Compound, Space group, Method, Result, experiment
AgBiTe2 (silver bismuth ditelluride), R-3m, "r2SCAN, averaged at 300 K", average hole effective mass 0.218 m₀, -
InSeI, Pnnm, "a calculation of effective masses (r2SCAN on HSE06+D3's structure, without spin-orbit coupling)", "average hole effective mass 0.84 m₀; electron effective mass for density of states calculations 0.22 m₀; lightest principal electron mass 0.19 m₀; electron effective mass in the heaviest direction 0.29 m₀; energy separation to the next conduction band at the CBM 0.84 eV; m*_DOS,h 1.61 m₀", -
SrAl2As2, R-3m, "r2SCAN+rVV10, averaged at 300 K", average hole effective mass 0.20 m₀, -
NbS2Cl2, Cm, "r2SCAN+rVV10, averaged at 300 K", average hole effective mass 5.73 m₀, -
LiSi7S, P-3m1, "r2SCAN+rVV10, without spin-orbit coupling, averaged at 300 K", average hole effective mass 0.45 m₀, -
cuprous bromide-IV, P4/nmm, "r2SCAN+D4, averaged at 300 K", average hole effective mass 1.61 m₀, CuBr (F-43m): hole mass 1.4 m_e
CaGa2S4 (calcium gallium sulfide), Cccm, "r2SCAN, averaged at 300 K", average hole effective mass 0.85 m₀, -
AgCuS (copper silver sulfide), Cmcm, "a calculation of effective masses (r2SCAN on HSE06's structure, without spin-orbit coupling)", "average hole effective mass 0.55 m₀; electron effective mass for density of states calculations 1.35 m₀; lightest principal electron mass 0.50 m₀; electron effective mass in the heaviest direction 0.71 m₀; energy separation to the next conduction band at the CBM 1.11 eV; m*_DOS,h 0.75 m₀", -
CaB2C2, I4/mcm, "a calculation of effective masses (r2SCAN on HSE06's structure, without spin-orbit coupling)", "average hole effective mass 0.53 m₀; electron effective mass for density of states calculations 1.09 m₀; lightest principal electron mass 0.60 m₀; electron effective mass in the heaviest direction 0.65 m₀; energy separation to the next conduction band at the CBM 3.24 eV; m*_DOS,h 1.74 m₀", -
BaIn2Br4, Pmmn, "r2SCAN+rVV10, averaged at 300 K", average hole effective mass 0.30 m₀, -
Tl2PbHfS4, C2/c, "r2SCAN+rVV10, averaged at 300 K", average hole effective mass 0.40 m₀, -
post-perovskite aluminium oxide, -, "a calculation of effective masses (r2SCAN on HSE06's structure, without spin-orbit coupling)", "average hole effective mass 1.19 m₀; electron effective mass for density of states calculations 0.38 m₀; lightest principal electron mass 0.34 m₀; electron effective mass in the heaviest direction 0.42 m₀; energy separation to the next conduction band at the CBM 2.17 eV; m*_DOS,h 2.49 m₀", -